DFT results

compound	symmetry	case	theory	remark	result
alpha-Ga2O3	No. 167	boron incorporated on the gallium sublattice (BGa), defect charge +4, B in a relaxed off-site position, scattering by free carriers excluded, 1e20 defects per cm³, mean over crystal directions	r²SCAN + T-matrix and Boltzmann transport	this method missed its lab check on dopants that give free carriers; rough, as an atom is too loosely held to be harmonic	κ_L (300 K, defect mass perturbation only) 15.8 W/(m K)
reaction of HOCl with SiH(OH)2(SiH3) in water to give HCl and SiH(OH)2(OSiH3)	-	un-ionized molecules at 1 M in pure water, without explicit solvation	ωB97M-V/C-PCM//B3LYP-D4	checked against only a few measurements	change in Gibbs energy on reaction at 25 °C -469.4 kJ/mol
Si0.5Ge0.5(100)-(2×1), with one H on each dimer atom	-	Al atom (in C4H10AlO; bonded to O and C, and to Si of the surface) of the adsorbed product of the step Si-H* + AlMe2(OiPr) → Si-AlMe(OiPr)* + CH4, coverage 0.82 per nm²	r²SCAN on r²SCAN+rVV10 geometries	one random arrangement of the alloy; the product may have lower forms	Al Bader charge (ground state) 2.17 e; Bader atomic charge q(Al) in the core-hole final state, hole charge counted 1.52 e; Bader electron gain ΔN of the adsorbate in response to core ionization (overestimates the transferred charge) 1.19
alpha-TeO2	P41212	Er on Te's site	r²SCAN with HSE06 band edges	a further charge may be stable; this method missed its lab check	most positive stable charge 2 e; lowest stable charge state -1 e